First-principles data

According to hybrid DFT (HSE06), Al$_2$B$_6$Ga [R$\bar{3}$m, rhombohedral] has a lowest optical phonon at the zone centre (negative if imaginary) of 161.6 cm⁻¹.